[PBEsol] Ga (Cmcm), (110) surface, 7.9 Å film: avg. NN distance r_NN = 2.698 Å, z_max − z_min of the slab's atomic positions = 4.841 Å, minimum distance between any two atoms = 2.698 Å
[PET-OMat-S (machine-learned potential)] As2GaIn2P (Pm, No. 6): volume per atom = 26.6 Å³ per atom
[PBEsol] ZrTiV2Mo4N8 (C2/m): longitudinal wave velocity of the polycrystalline aggregate = 8.881 km s⁻¹, polycrystalline shear wave velocity = 5.189 km s⁻¹, elastic-constant Debye temperature T_D = 804.3 K
[r2SCAN] As2FeNb6 (P31m, No. 157), neutral v_Nb center (12-fold site), 27-atom cell, from the pure elements: E_f = 2.22 eV
[r2SCAN] InGeTe3 (P21/m): volume per atom = 31.9 Å³ per atom
[r2SCAN] RuAgO3 (Pmmm), neutral O vacancy (2-fold site), 30-atom cell: density of electronic states g(E) within roughly 0.4 eV on either side of the Fermi level = 0.578 states/eV per atom
[mTASK] AuCuHfIn (F-43m, No. 216): density of electronic states g(E) within roughly 0.2 eV on either side of the Fermi level = 0.282 states/eV per atom, average electron speed at the Fermi level = 8.447 10⁵ m/s
[r2SCAN] Ti3Mo2Ni (P4/mmm), neutral Mo vacancy, 24-atom cell: density of electronic states g(E) within roughly 0.4 eV on either side of the Fermi level = 1.035 states/eV per atom
[PBEsol] N5Sc6 (C2/m, No. 12): computed band gap E_g = 0.00 eV
[PET-MAD-S 1.6 (machine-learned potential)] Ge3Nb4V (I4/mcm, No. 140): incompressibility = 172 GPa
[MS-PBEl] AlGaSeSTe (Cc): onset of the high-absorption region (α ≥ 10/μm) = 2.948 eV, R(589 nm) = 21.82 %, index of refraction at 589 nm = 2.753, k at 589 nm = 0.000, index of refraction at 193 nm = 2.059, k at 193 nm = 1.960
[r2SCAN] C6MoTi5 (C2/m, No. 12), (010) slab, 9.1 Å film: E_surf = 3.62 J m-2